Crystal & Space group & Case & Functional & Remark & Result \\
\hline
reactant complex of the gas-phase protolysis W((CH3)3CN)2(N(CH3)2)2 + HCOOH → W((CH3)3CN)2(N(CH3)2)(HCOO) + HN(CH3)2 & - & singlet & ωB97X-D3(BJ) & - & r(H–N) for the bond made in the reaction 1.71 Å; H-N MBO (bond formed on reaction) 0.12 \\
diamond cubic Si & - & defect pair of a substitutional bismuth atom and a substitutional carbon atom, net spin 1 μB at charge 0 and 0 μB at charge -1 & DFT-HSE06 & such values missed their lab check & reorganization energy in charge state 0, from the optimized geometry of charge state -1 0.16 eV; S$_{HR}$ in charge state 0, from the geometry of charge state -1 5.8; effective harmonic phonon energy of the q = 0 potential energy curve in the 0/-1 configuration coordinate diagram 27 meV; reorganization energy in charge state -1, from the optimized geometry of charge state 0 0.13 eV; S$_{HR}$ in charge state -1, from the geometry of charge state 0 5.1; effective harmonic phonon energy of the q = -1 potential energy curve in the 0/-1 configuration coordinate diagram 26 meV \\
HCl-modified hydroxylated m-HfO$_2$($\bar{1}$11) (2.3 terminal + 2.3 bridging OH/nm², plus 6.1 HCl/nm²) & - & recoil ejection of HCl from the surface, kick along the outward normal to the group HCl as a whole, which has no covalent bonds to the surface and whose Cl is outermost, 1.31 nm² cell at 0 K & r2SCAN molecular dynamics & not checked against measurements & estimated asymptotic outward kinetic energy of HCl for an initial recoil energy of 0.3374 eV 0.01 eV; estimated asymptotic outward kinetic energy of HCl for an initial recoil energy of 0.4975 eV 0.17 eV; estimated asymptotic outward kinetic energy of HCl for an initial recoil energy of 0.8292 eV 0.50 eV \\
NH$_3$-assisted hydrolysis of the Si–N bond in the silicon nitride cluster model Si(NHSiH$_3$)(OH)$_2$-NHSiH$_3$ in aqueous solution & - & 3 further explicit waters, etchant at 1 mol/L, associative path & ωB97M-V/SMD//B3LYP-D4 & this method missed its lab check; the change with temperature is unreliable; ωB97M-V's Si-N barriers are far below those from measured etch rates & effective activation Gibbs energy at 80 °C (maximum rise above the lowest preceding minimum, reactants included) 81.9 kJ mol⁻¹; log10 of the reaction rate per bond in 1/s from the Eyring equation at 80 °C with 1 M etchant 0.7 \\
a-In-Ga-O (cation ratio In:Ga = 2:1) & - & O atom (bonded to 3 In and 1 Ga; 3.82 Å from the defect) at an O vacancy (charge 0; the missing O was bonded to 3 In; nearest metals In at 1.7 Å, In at 2.0 Å, In at 2.2 Å, In at 3.2 Å and In at 3.3 Å) & HSE06 on r2SCAN geometries & such values missed their lab check; a learned potential made the glass & ¹⁷O C_Q 2.01 MHz \\
hydroxylated hexagonal La$_2$O$_3$(0001) surface with 10.0 OH/nm² & - & reaction O-H* + O-Ta(NtBu)(NEt2)2* → (O)2Ta(NtBu)(NEt2)* + HNEt2 (later ligand exchange; following O-H* + Ta(NtBu)(NEt2)3 → O-Ta(NtBu)(NEt2)2* + HNEt2; the grafted Ta is bonded to one O and one OH of the surface), 1.20 nm² cell & HSE06-D3(BJ)//r2SCAN+rVV10 & not checked against measurements; may be largely strain; other bonds change too & E$_{rxn}$ to fully separated products 1.24 eV; reaction energy to the adsorbed products, before desorption 0.22 eV; E$_{des}$ of the gaseous product 1.03 eV \\
one S atom on free-standing graphene with a trivacancy & - & - & RPBE-D3(0) on r2SCAN+rVV10 geometries & r2SCAN+rVV10 missed the one such barrier measured; bonds of the sheet break open; the top is a crossing of two spin states, not a saddle; partly strain, at r2SCAN+rVV10's lattice constant & saddle-point energy for passage through the sheet relative to the isolated atom -4.75 eV; relative energy of the penetration transition state, pristine-sheet adatom reference -4.14 eV \\
amorphous phase of Ru$_{60}$Al$_{15}$C$_{25}$ & - & melt-quenched, atoms at rest & LDA + Kubo-Greenwood on PBEsol geometries & the same calculation in r2SCAN missed its lab check on glasses; some light atoms bonded to each other; not fully relaxed; a learned potential made the glass & residual resistivity ρ$_0$ 166 micro-ohm cm \\
WN & Pm-3m & Bi on N's site & RPBE on r2SCAN geometries & not checked against measurements & E$_{sol}$(Bi) vs. bulk Bi and N$_2$ 8.91 eV \\
uncovered (110) face of molybdenum & - & surface Mo atom (bonded to 10 Mo, and to Cl and Al of the adsorbate; 0.1 Å above the adsorbate-free surface's top heavy atom) beside intact adsorbed AlMeCl2, coverage 0.89 per nm² & r2SCAN on r2SCAN+rVV10 geometries & at best metastable, as a reacted form is lower & initial-state Bader charge of Mo (no core hole) 0.17 e; Bader charge on core-ionised Mo, counting the hole's positive charge -0.28 e \\
hydroxylated monoclinic ZrO2(-111), with 4.5 bridging OH per nm² & - & recoil ejection of Zr from the surface, kick along the outward normal to the Zr atom, which has 6 Zr-O bonds to the surface and lies 2.05 Å below the highest atom, 1.33 nm² cell at 0 K, one trajectory after a recoil of 23.0 eV, the departing fragment being the kicked atoms with any ligands that hung on them, less any that have broken away & r2SCAN molecular dynamics & may be off, as the trajectory didn't conserve energy well & backward pull on the departing fragment at 90.88 fs 0.67 eV/Å; backward pull on the departing fragment at 131.77 fs 2.64 eV/Å; backward pull on the departing fragment at 166.27 fs 0.15 eV/Å; backward pull on the departing fragment at 192.8 fs -2.62 eV/Å \\
uncovered (0001) face of cobalt & - & C atom (bonded to H, 2 C and Mg; one of 3 alike) of intact adsorbed MgCp2, coverage 1.19 per nm² & PBEsol ΔSCF on r2SCAN+rVV10 geometries & its lab check passed, but had no case like this; partly dissociated, with a bond stretched by over 18%; at best metastable, as a reacted form is lower & C 1s binding energy (referenced to the Fermi level, calibrated to one measured line) 284.38 eV \\
GaN(0001) with OH (θ = 3/4) and H$_2$O (θ = 1/4) coadsorbed on separate top-layer Ga atoms & - & N atom (in C6H8N, which has no bond to the surface; bonded to 3 H and C; donating 3 H bonds to O) of reacted aniline (turned into C6H8N (with H from the slab, with no bond to the surface)), coverage 0.95 per nm² & HSE06 ΔSCF on r2SCAN+rVV10 geometries & its lab check passed, but had no case like this; the slab has an unscreened polarization field; the surface is metastable, as it has a lower form; the slab's own field lowers the top's lines by roughly 0.2 eV against the substrate's; other products may be lower & E$_B$(N 1s) (adsorbate-free surface E$_{vac}$ = 0, calibrated to one experimental line) 405.64 eV; N 1s binding energy shift relative to the substrate peak 3.28 eV \\
Al$_2$Cu & I4/mcm & niobium atoms randomly occupying aluminum lattice sites, 11.9 per 100 lattice sites, or 18% of the Al sites & LDA on PBEsol geometries & - & g(E$_F$), electronic density of states per atom at the Fermi level 0.43 states/(eV atom) \\
O vacancy with added NH near the interface of SiO2 on Si0.5Ge0.5(001) strained to Si & - & 0.3 Å into the Si0.5Ge0.5 from interface 1 & HISS & one site in one model; shallow levels aren't counted & equilibrium defect charge state across the full band gap of Si$_{0.5}$Ge$_{0.5}$ 0.00 e \\
Al–P bond cleavage in Al(OH)$_2$(H$_2$O)-PH$_2$ (a cluster model of AlP) by HF in aqueous solution & - & 3 further explicit waters, etchant at 1 mol/L, a path on which the metal first binds the new group & PBE0-D3(BJ)/SMD//B3LYP-D4 & this method missed its lab check; no saddle was found, so a constrained structure stands in for it; includes the metal's uptake of water; the metal may hold too few waters & Gibbs free energy change from the isolated reactants to transition state 3 (aluminum–phosphorus bond scission) at 25 °C -87.6 kJ mol⁻¹ \\
W & Im$\bar{3}$m & kink in the [1$\bar{1}$1]-directed step bounding the (110) terrace, unreconstructed, from the vicinal (17 14 -5) and (15 10 -3) surfaces with kinks 11.8 and 10.0 Å apart and terraces 9.2 and 8.8 Å wide, mean of its two sorts of kink & r2SCAN+rVV10 on rescaled PBEsol geometries & this method missed its lab check & kink formation energy E$_k$ 478 meV; average thermal kink spacing estimated at 25 °C for non-interacting kinks 1.6e+07 nm; average thermal kink spacing estimated at 200 °C for non-interacting kinks 17000 nm; average thermal kink spacing estimated at 400 °C for non-interacting kinks 520 nm \\
amorphous InGaZnO$_4$ generated with a cooling rate of 270 K/ps & - & H atom (neighbours Zn at 1.66 Å (which has 4 O), In at 1.93 Å (5 O); nearest O at 2.39 and 2.48 Å) at an O vacancy with one H 3.0 Å away (charge -1; as H on metal; the missing O was bonded to 1 In, 1 Ga and 1 Zn; the metals nearest to the vacant site are Zn at 1.6 Å, In at 2.0 Å, Ga at 2.5 Å, Zn at 3.1 Å and Zn at 3.5 Å) & DFT-r2SCAN & such values missed their lab check, which had only other elements; a learned potential made the glass; it may ionize in a larger cell; metals trap two of the electrons, and in HSE06 such forms are almost never as stable as charge +1; includes a lasting rearrangement of the glass & ²H quadrupole coupling C_Q (eQV_zz/h) -0.039 MHz; EFG tensor asymmetry 0.59 \\
V_O–H pair near the monoclinic HfO$_2$(001)/amorphous SiO$_2$ heterointerface & - & 0.8 Å into the monoclinic HfO2 from interface 2 & HISS & one site in one model; a metastable level in HSE06; the passivant doesn't stay bonded at the defect; includes a wider rearrangement of the stack; its depth differs with its charge; the same calculation in HSE06 missed its lab check & trap energy above the monoclinic HfO$_2$ valence band, +3/+2 transition 4.43 eV \\
amorphous In-Ga-Zn-O (In:Ga:Zn = 1:1:2) & - & O atom (bonded to 2 In and 1 Ga; to 2 In, 1 Ga and 1 Zn without the defect; 3.36 Å from the defect) at an O vacancy with one H 4.8 Å away (charge -1; as H on metal; the missing O was bonded to 1 In and 2 Zn; the metals nearest to the vacant site are In at 1.4 Å, Zn at 2.0 Å, Zn at 2.5 Å, Zn at 3.1 Å and Zn at 3.3 Å) & LAK on r2SCAN geometries & such values missed their lab check; a learned potential made the glass; metals trap two of the electrons, and in HSE06 such forms are almost never as stable as charge +1 & ¹⁷O C_Q 3.97 MHz \\
gaseous MnI(CO)2 & - & name: dicarbonyliodomanganese & G0W0@ωB97X-D3(BJ)//ωB97X-D3(BJ) & not checked against measurements & binding energy of occupied level 13 counted down from the HOMO, degenerate levels counted once 16.4 eV; binding energy of occupied level 14 counted down from the HOMO, degenerate levels counted once 16.6 eV; binding energy of occupied level 15 counted down from the HOMO, degenerate levels counted once 17.0 eV; binding energy of occupied level 16 counted down from the HOMO, degenerate levels counted once 19.9 eV; binding energy of occupied level 17 counted down from the HOMO, degenerate levels counted once 19.9 eV; binding energy of occupied level 18 counted down from the HOMO, degenerate levels counted once 35.9 eV \\
C adatom on bare RuO$_2$(110) & - & - & rev-vdW-DF2 & not checked against measurements; one such structure, met by chance & adsorption energy referenced to the free atom, for the incorporated or reconstructed state -7.870 eV \\
gas-phase dissociative electron attachment e⁻ + Co(NH2)(cod) → Co(NH2)⁻ + cod & - & cod: 1,5-cyclooctadiene & ωB97M-V//ωB97X-D3(BJ) & not checked against measurements & 0 K thermochemical limit for the reaction 1.00 eV \\
near-interfacial N_Si defect with H incorporated in HfO$_2$-on-Si(001) & - & 8.2 Å into the Si from interface 2, the lower (001) face of Si against HfO2 & HISS & one site in one model; one charge is only metastable; the same calculation in HSE06 missed its lab check & defect level (+2/+1) above E$_V$ of silicon -0.26 eV \\
gas-phase dissociative ionization e⁻ + BMe3(thf) → BMe2(thf)⁺ + CH3 + 2 e⁻ & - & thf: tetrahydrofuran & B2GP-PLYP-D3(BJ)//ωB97X-D3(BJ) & not checked against measurements & 0 K thermochemical limit for the reaction 7.91 eV \\
ordered Hf$_{0.5}$Zr$_{0.5}$O$_2$ & Pc & defect pair of a nitrogen-for-oxygen substitution and a tantalum-for-hafnium substitution, polar orthorhombic phase, Hf and Zr in alternate (001) planes, charge +1, spin 1/2, on the O site with 2 Hf and 1 Zr at a mean 2.11 Å, about C1 symmetry, nucleus: O with 2 Zr at 2.03 to 2.15 Å and 1 Hf at 2.14 Å, 2.86 Å from the atom with the most spin & DFT-HSE06 & this charge is never the stable one & p-projected spin magnetization within the atom's PAW sphere 0.015 electrons \\
bare Ru(0001) & - & band of the symmetric C-H stretch of CH3 bonded to C (2 modes per cell) at the reacting site before the step ZnEt* → Zn* + Et* (earlier: ZnEt2 dissociates at its bond to Et), 1.0 nm² cell & rev-vdW-DF2 & - & avg. bond length (stretching bonds) 1.105 Å \\
otherwise H-covered 2×1 surface of 3C-SiC(001) & - & reaction N2(g) → N2* (addition to dangling bonds; one N atom bonds to each site) at the two atoms of one dimer (bare Si and bare Si), 1.52 nm² cell & r2SCAN+rVV10 & - & r(N-Si) of the shorter of the two newly formed bonds in the final state 1.98 Å; larger of the two new nitrogen–silicon bond lengths in the product structure 2.00 Å \\
Me-amd ligand loss from AlH$_2$(Me-amd)* to give AlH$_2$* and Me-amd* on the (111) surface of copper & - & Me-amd: N,N'-dimethylacetamidinate & harmonic transition-state theory on optB88-vdW//rev-vdW-DF2 & the same calculation in rev-vdW-DF2 missed its lab check on barriers; DFT didn't follow the whole path & log10(k$_1$/s⁻¹), forward step, T = 200 °C 6.6; log10(k$_1$/s⁻¹), forward step, T = 300 °C 7.8; log10(k$_1$/s⁻¹), forward step, T = 400 °C 8.6; base-10 logarithm of the reactive sticking coefficient at 300 °C -1.7 \\
SiMe3Cl adsorbed on TiN(111), with a full layer of F in the places of the next N & - & coverage 1.08 per nm², intact & vdW-DF2 & not checked against measurements; an idealized termination; at best metastable, as a reacted form is lower in r2SCAN+rVV10 & adsorption energy (negative if bound) -0.36 eV \\
OH-terminated α-Al$_2$O$_3$(0001) with 15.3 bridging OH nm⁻² & - & band of the C-O stretch of CO bonded to Ru (the higher in wavenumber of 2 such; one mode per cell) at the reacting site after the step Ru(dmbd)(CO)3 → Ru(dmbd)(CO)2* + CO (dmbd = 2,3-dimethylbutadiene), 1.4 nm² cell & r2SCAN+rVV10 & such values missed their lab check in r2SCAN+rVV10; the product may have lower forms & harmonic frequency ω 2034 cm^-1; harmonic frequency ω of the deuterated analog (D for H) 2033 cm^-1 \\
Al$_3$Ni$_2$ & P$\bar{3}$m1 & V_Ni–P complex, P next to 8 Al and 3 Ni, including the vacancy's formation, P taken from PH3 with release of H2, removed Ni referred to the pure element & RPBE on rescaled r2SCAN geometries & not checked against measurements & dissolution energy neglecting zero-point vibrations 2.11 eV; ΔE$_{sol}$ (with r2SCAN ZPE correction) 1.92 eV \\